DFT results

monoclinic Hf₄Zr₃N₈ (C2/m, no. 12) / PBEsol / density of states within about 0.4 eV of the Fermi level: 0.207 states/eV per atom
cubic PtCu₃ (Pm3̄m, no. 221), gold-for-platinum substitution (AuPt), 1 in 8 / OFR2 / density of states within about 0.4 eV of the Fermi level: 0.417 states/eV per atom
cubic Ti₄Ni₇Ge₆ (Im3̄m, no. 229) / PBEsol / density of states within about 0.4 eV of the Fermi level: 0.891 states/eV per atom
cubic AuNiSb (F4̄3m, no. 216), neutral antimony vacancy (VSb), 24-atom cell / SCAN+rVV10 / density of states within about 0.4 eV of the Fermi level: 0.611 states/eV per atom
A15 Ti₃Ir, lithium-for-titanium substitution (LiTi), 1 in 24 / HSEsol / density of states within about 0.4 eV of the Fermi level: 0.846 states/eV per atom
monoclinic TiMoS₂Se₂ (Pm, no. 6), neutral sulfur vacancy (VS) (site 2 of 4), 24-atom cell / HISS / density of states within about 0.4 eV of the Fermi level: 0.172 states/eV per atom
tetragonal ZrPdIn₅ (P4/mmm, no. 123), neutral palladium vacancy (VPd), 28-atom cell / PBEsol / density of states within about 0.4 eV of the Fermi level: 0.482 states/eV per atom
MoMnFeGa (F-43m), Sn substituting for Ga, 1 in 8 / r2SCAN+rVV10 / density of states within about 0.4 eV of the Fermi level: 0.349 states/eV per atom
cubic ScAgZn₂ (F4̄3m, no. 216), magnesium-for-silver substitution (MgAg), 1 in 8 / HSE06 / density of states within about 0.4 eV of the Fermi level: 0.325 states/eV per atom
monoclinic Na₂MgIrO₄ (P2/m, no. 10), nitrogen-for-oxygen substitution (NO) (6-fold site), 1 in 16 / PBEsol (remark: doubtful: the cells may be in different spin or electronic states, so their differences needn't come from the stated change) / density of states within about 0.4 eV of the Fermi level: 0.379 states/eV per atom / spin polarisation near the Fermi level: -37.16 % / net spin moment of the cell: 0.947 μB / largest spin moment on one atom: 0.483 μB
orthorhombic CaLa₂Zn (Immm, no. 71), neutral calcium vacancy (VCa), 36-atom cell / r²SCAN / density of states within about 0.4 eV of the Fermi level: 1.038 states/eV per atom
rhombohedral Pd₃AuBi₂Sb₆ (R3̄, no. 148), tin-for-bismuth substitution (SnBi), 1 in 8 / mBEEF / density of states within about 0.4 eV of the Fermi level: 0.395 states/eV per atom
monoclinic HfTiS₂Se₂ (P2/m, no. 10) / vdW-DF-C09 / density of states within about 0.4 eV of the Fermi level: 0.195 states/eV per atom
tetragonal Sc₂TiNi₉ (P4/mmm, no. 123) / PBEsol / density of states within about 0.4 eV of the Fermi level: 0.898 states/eV per atom
Hf3Zr3AlBi2 (P-62m), neutral Zr-on-Bi antisite, 27-atom cell / HSE12s / density of states within about 0.4 eV of the Fermi level: 0.482 states/eV per atom
Ba2TaO4 (I4/mmm), neutral Ba vacancy, 35-atom cell / HSE06 / density of states within about 0.4 eV of the Fermi level: 0.202 states/eV per atom
orthorhombic Ti₆V₆CrCu₂ (Fmmm, no. 69) / PBEsol / density of states within about 0.4 eV of the Fermi level: 1.311 states/eV per atom / highest zone-centre vibration of the computed cell: 270.7 cm⁻¹ / energy of mixing from Ti2V2Cu and Ti2V2Cr in the I4/mmm structure: -0.087 meV/atom
cubic Cu₅Sn (F4̄3m, no. 216), zinc-for-tin substitution (ZnSn), 1 in 4 / LDA / density of states within about 0.4 eV of the Fermi level: 0.378 states/eV per atom
tetragonal TiWRh₃Co₃ (P4̄m2, no. 115), neutral antisite tungsten on the cobalt sublattice (WCo) (next to 2 Co, 6 Rh, 2 Ti and 2 W), 32-atom cell / HISS / density of states within about 0.4 eV of the Fermi level: 0.319 states/eV per atom
Sn3Ge2Se10 (P-3m1), In substituting for Sn (site 2 of 2), 1 in 9 / LDA / density of states within about 0.4 eV of the Fermi level: 0.406 states/eV per atom
tetragonal Ge₂C (I4̄m2, no. 119) / PBEsol (remark: doubtful: the average over energy may be far from the value at the Fermi level itself, and can even change the other way) / density of states within about 0.4 eV of the Fermi level: 0.103 states/eV per atom
rhombohedral PdAu₂Zn₂ (R3̄m, no. 166) / optB86b-vdW / density of states within about 0.4 eV of the Fermi level: 0.245 states/eV per atom
monoclinic Ti₄Co₂Al₅ (P2/m, no. 10) / MS-PBEl / density of states within about 0.4 eV of the Fermi level: 0.548 states/eV per atom
TiMo3S2Se6 (Cm), Cl substituting for S (next to 1 Mo and 2 Ti), 1 in 4 / r2SCAN+D3(BJ) / density of states within about 0.4 eV of the Fermi level: 0.250 states/eV per atom